DFT results

[DFT-r2SCAN] tetragonal Pd9NiNb2 (P4/mmm, #123): nearest neighbours (Nb–Pd) = 2.67 Å, nearest neighbours (Pd–Pd) = 2.75 Å, nearest neighbours (Ni–Pd) = 2.77 Å
[DFT-r2SCAN] HfIrPd2 (P4/mmm): nearest neighbours (Hf–Ir) = 2.78 Å, nearest neighbours (Pd–Pd) = 2.78 Å
[r²SCAN+rVV10] tetragonal NbTiSe (P4/nmm, #129): nearest neighbours (Ti–Se) = 2.60 Å, nearest neighbours (Nb–Se) = 2.76 Å
[DFT-r2SCAN] rhombohedral GaZn6Mg12 (R-3, #148): nearest neighbours (Mg–Zn) = 2.88 Å, nearest neighbours (Mg–Ga) = 3.02 Å